DFT results

Task: estimate the r2SCAN meta-GGA result for P substituting for Al at the Σ5 (210)[001] symmetric tilt grain boundary in CsCl-type RuAl (substituting on the most open Al site, one solute atom per 1.19 nm²) (remark: not checked against measurements).
Answer: energy change on moving the solute from a substitutional site in bulk RuAl to the segregation site 0.84 eV

Task: estimate the r2SCAN meta-GGA result for P replacing Al at the coincidence interface between RuAl(110) and Ti(0001) (one solute atom per 1.26 nm², matched at 10:18 surface cells, rotated by 5.3°, Ti strained by -2.2% and -4.2%) (remark: not checked against measurements; an idealized interface, with no sites tried inside the Ti).
Answer: energy of the solute at its most stable segregation site minus that on a substitutional site in bulk RuAl -0.21 eV